Simulation summary

| Crystal | Space group | System | Theory | Remark | First plasmon energy E_p (best-conducting or mean polarisation) [eV] |
|---|---|---|---|---|---|
| Sr2Ga3Sn | Fmmm | - | r2SCAN, for the best-conducting or the mean polarisation | above a zero of ε1 at 0.33 eV that is too damped to count | 11.93 |
| Tm-Ni-Sn compound Tm6Ni2Sn | Immm, no. 71 | wavelength: 430, thickness: 10 | r2SCAN, for the best-conducting or the mean polarisation | above a zero of ε1 at 0.63 eV that is too damped to count | 13.73 |
| Ca-Au compound Ca3Au | Pnma, no. 62 | - | r2SCAN+rVV10, for the best-conducting or the mean polarisation | - | 3.97 |
| hafnium aluminum silicide (Hf4AlSi) | I422, no. 97 | - | r2SCAN+rVV10, for the best-conducting or the mean polarisation | above a zero of ε1 at 1.91 eV that is too damped to count | 18.35 |
| orthorhombic PtGe | - | - | r2SCAN, for the best-conducting or the mean polarisation | above a zero of ε1 at 1.42 eV that is too damped to count | 19.13 |
| CaPdBi2 | P4/nmm | - | r2SCAN, for the best-conducting or the mean polarisation | above a zero of ε1 at 2.76 eV that is too damped to count | 12.99 |
| Sc-Zr compound Sc2Zr | C2/m, no. 12 | - | r2SCAN, for the best-conducting or the mean polarisation | above a zero of ε1 at 0.86 eV that is too damped to count | 6.20 |
| MnP-type NiSi | Pnma | wavelength: 633, thickness: 10 | r2SCAN, for the best-conducting or the mean polarisation | above a zero of ε1 at 1.29 eV that is too damped to count | 20.93 |
| zirconium tungsten nitride (ZrW3N4) | Pm-3m, no. 221 | - | r2SCAN, for the best-conducting or the mean polarisation | above a zero of ε1 at 4.77 eV that is too damped to count | 19.20 |
| Sr3MgIn | Cmcm | - | r2SCAN+rVV10, for the best-conducting or the mean polarisation | - | 9.52 |
| pyrochlore Bi2Ru2O7 | - | - | r2SCAN, for the best-conducting or the mean polarisation | above a zero of ε1 at 0.24 eV that is too damped to count | 10.35 |
| niobium selenide (Nb3Se4) | P6_3/m, no. 176 | wavelength: 633, thickness: 10 | r2SCAN, for the best-conducting or the mean polarisation | above a zero of ε1 at 0.79 eV that is too damped to count | 21.24 |
| HfCoGa5 | P4/mmm | - | r2SCAN, for the best-conducting or the mean polarisation | above a zero of ε1 at 2.00 eV that is too damped to count | 15.47 |
| Bi4InTe7 | P-3m1 | - | r2SCAN+rVV10, for the best-conducting or the mean polarisation | above a zero of ε1 at 0.20 eV that is too damped to count | 16.19 |
| BaPt2Sb2 | C2/m | - | r2SCAN+rVV10, for the best-conducting or the mean polarisation | above a zero of ε1 at 2.07 eV that is too damped to count | 12.34 |
| bismuth scandium telluride (BiSc4Te3) | I4/mmm, no. 139 | - | r2SCAN+rVV10, for the best-conducting or the mean polarisation | above a zero of ε1 at 1.41 eV that is too damped to count | 16.75 |
| La-Ga-Al compound La3Ga3Al | Imm2, no. 44 | - | r2SCAN+rVV10, for the best-conducting or the mean polarisation | above a zero of ε1 at 0.39 eV that is too damped to count | 12.59 |
| Hf-Zr compound HfZr2 | P6/mmm, no. 191 | - | r2SCAN, for the best-conducting or the mean polarisation | above a zero of ε1 at 1.12 eV that is too damped to count | 8.52 |
| Sr-Zn compound SrZn5 | P6/mmm, no. 191 | - | r2SCAN, for the best-conducting or the mean polarisation | above a zero of ε1 at 1.42 eV that is too damped to count | 11.60 |
| Ca-Ni-Sn compound Ca3NiSn3 | C2/m, no. 12 | - | r2SCAN+rVV10, for the best-conducting or the mean polarisation | above a zero of ε1 at 1.28 eV that is too damped to count | 12.95 |
| MgZr2N3 | Pnma | - | r2SCAN, for the best-conducting or the mean polarisation | - | 2.19 |
| NbMn2 Laves phase | - | - | r2SCAN, for the best-conducting or the mean polarisation | above a zero of ε1 at 0.25 eV that is too damped to count | 8.99 |
| La5Pd5Cu2 | C2/m | - | r2SCAN, for the best-conducting or the mean polarisation | above a zero of ε1 at 2.24 eV that is too damped to count | 10.52 |
| hafnium aluminum nitride (Hf3AlN) | Cmcm, no. 63 | - | r2SCAN+rVV10, for the best-conducting or the mean polarisation | above a zero of ε1 at 1.67 eV that is too damped to count | 16.49 |